scandium manganese arsenide Sc₆MnAs₂, (101̄0)-oriented film, about 12 Å thick (on the ordered crystal's own axes), with La for the outermost Sc | hybrid DFT (HSE06) | magnetic moment: 0.12 μB/atom
ReTl₂Cl₂Br₄(001) surface (C2/m), 5.9 Å film | HLE16 (remark: not the ground state) | magnetic moment: 0.33 μB/atom
V-Cr-Rh compound VCr₂Rh₅ (I4/mmm) | DFT (PBEsol) | magnetic moment: 0.22 μB/atom
Pt3Ni4 (R3m) | DFT (r2SCAN) | magnetic moment: 0.62 μB/atom
Co-Pt-Ni compound Co₃PtNi₂, (001)-oriented film, about 10 Å thick, with Ru for the outermost Co | HISS (remark: doubtful: the run may have ended in a false, metastable or unconverged electronic or spin state) | magnetic moment: 1.44 μB/atom
Gd-Pd-Tl compound GdPdTl (P6̄2m), (101̄0)-oriented surface, 6.7 Å film | DFT (r2SCAN) | magnetic moment: 2.61 μB/atom
indium manganese fluoride InMnF₃ (Ama2), (100)-oriented surface, 8.1 Å film | HSEsol (remark: not the ground state) | magnetic moment: 1.00 μB/atom
Mn3PtS8 (R-3m), sheet, 1 layer | hybrid DFT (HSE06) | magnetic moment: 0.75 μB/atom